Simulation summary

compound & space group & case & theory & remark & result \\
\hline
BaSrMgAs₂ & Cmc2₁, #36 & at 300 K & r2SCAN+rVV10 & - & lattice thermal conductivity κL 2.5 W/(m·K); isotopically pure lattice thermal conductivity 2.5 W/(m·K); lattice contribution to the thermal conductivity with 100 nm grains 1.7 W/(m·K); thermal diffusivity due to phonons 1.9 mm²/s; volumetric heat capacity at constant volume 1.32 MJ/(m³ K); anharmonic phonon line width in % of frequency (heat-capacity-weighted average) 1.4 \\
ordered CuIn₀.₅Al₀.₅Se₁.₅S₀.₅ & P1, #1 & - & r2SCAN meta-GGA & - & frequency of the highest polar LO mode 423 cm⁻¹ \\
LaInTe2 & Amm2 & - & r2SCAN+rVV10 and r2SCAN & signs depend on the cell's orientation & e15 coefficient -1.03 C/m2; e24 coefficient -0.36 C/m2; e31 coefficient -0.16 C/m2; e32 coefficient -0.06 C/m2; e33 coefficient 0.63 C/m2 \\
Gd₃RuO₇ & Cmcm, #63 & - & PBEsol+U & has imaginary modes; without LO-TO splitting & highest-frequency Γ mode without LO–TO splitting 773 cm⁻¹ \\
SrCu₄Sn₂ & I4/mcm, #140 & - & r2SCAN with spin–orbit coupling & The undoped crystal's own electrons and holes change the coefficient by 10 μV/K or more up to 10²¹ per cm³ at 300 K, up to 10²¹ at 600 K and up to 10²¹ at 900 K, and the second set's often at heavier doping and lower temperature too. Those values, of which some even have their sign reversed, hang on the overlap, and on giving electrons and holes the same relaxation time. r2SCAN can close a real gap & intrinsic carrier conc. (T = 300 K) 2.5e+21 cm⁻³; intrinsic carrier conc. (T = 600 K) 2.5e+21 cm⁻³; intrinsic carrier conc. (T = 900 K) 2.6e+21 cm⁻³ \\
Co5SbO8 & C2/c & - & r2SCAN+U & without LO-TO splitting & highest-frequency Γ mode without LO–TO splitting 670 cm⁻¹ \\
GePO3F & P21/c & at 300 K & r2SCAN+rVV10 & - & κ-weighted median phonon group velocity for transport along the most conductive direction 2.2 km/s; median τph (heat carriers, highest-κ direction) 4.4 ps \\
half-Heusler TiRhSb & F-43m & at 300 K & r2SCAN meta-GGA & - & cutoff frequency for 50% of the phonon heat transport 70 cm⁻¹; cutoff frequency for 90% of the phonon heat transport 134 cm⁻¹ \\
CuCdGaS₃ & Cm, #8 & - & r2SCAN with spin–orbit coupling & The undoped crystal's own electrons and holes change the coefficient by 10 μV/K or more up to 10¹⁸ per cm³ at 600 K and up to 10¹⁹ at 900 K, and the second set's often at heavier doping and lower temperature too. Those values, of which some even have their sign reversed, hang on the gap, and on giving electrons and holes the same relaxation time. r2SCAN usually makes a gap too narrow. HSE06 gives these bands a gap of 1.42 eV & intrinsic Seebeck coefficient at 600 K with DOS scattering -439 μV K⁻¹; intrinsic Seebeck coefficient at 900 K with DOS scattering -288 μV K⁻¹ \\
triniobium octachloride & P3̄m1, #164 & - & r2SCAN+rVV10 & - & single-axis rms displacement u_rms (Nb, 298 K) 0.084 angstrom; single-axis rms displacement u_rms (Cl, 298 K) 0.104 angstrom \\
η-manganese(II) nitride & I4/mmm, #139 & at 300 K & r2SCAN meta-GGA & metallic, and in good metals electrons carry most of the heat; the lattice part leaves out scattering by electrons, so may be too high & electronic thermal conductivity at 300 K from the Wiedemann–Franz law (PBEsol) 12 W/(m·K); κ_lat (a axis) 22 W/(m·K); phonon thermal conductivity along b 22 W/(m·K); lattice part of the thermal conductivity along c 19 W/(m·K) \\
double perovskite Ba₂HoSbO₆ & - & n-type carriers & r2SCAN with spin–orbit coupling & - & S (900 K, doping 1e+18 cm⁻³) -552 μV K⁻¹; S (900 K, doping 1e+19 cm⁻³) -357 μV K⁻¹; S (900 K, doping 1e+20 cm⁻³) -193 μV K⁻¹; S (900 K, doping 1e+21 cm⁻³) -100 μV K⁻¹ \\
Ba₄TeSeI₂ & P2/m, #10 & - & r2SCAN+rVV10 & without LO-TO splitting & highest-frequency Γ mode without LO–TO splitting 134 cm⁻¹ \\
Ba₂Y₂CuPtO₈ & Pnma, #62 & - & r2SCAN meta-GGA & - & r.m.s. amplitude of vibration of copper parallel to the a axis at 298 K 0.078 angstrom; u_rms(Cu) along b at 298 K 0.064 angstrom; Cu c-axis RMS displacement at 298 K 0.065 angstrom; r.m.s. amplitude of vibration of platinum parallel to the a axis at 298 K 0.053 angstrom; u_rms(Pt) along b at 298 K 0.054 angstrom; Pt c-axis RMS displacement at 298 K 0.053 angstrom \\
CsScGeS₃ & P2₁/m, #11 & at 300 K & r2SCAN+rVV10 & - & cubic anharmonic force as a percentage of the harmonic force at classical thermal displacements 20; four-phonon share of heat-carrying phonon scattering in per cent 8; off-diagonal contribution to lattice thermal conductivity in percent 9 \\
zinc tetrafluoroborate & C2/m, #12 & - & r2SCAN+rVV10 and r2SCAN & - & position of the strongest infrared absorption band 956 cm⁻¹; integrated intensity of the strongest infrared absorption band 1517 km/mol; total IR intensity 4180 km/mol; frequency of the highest polar LO mode 1338 cm⁻¹ \\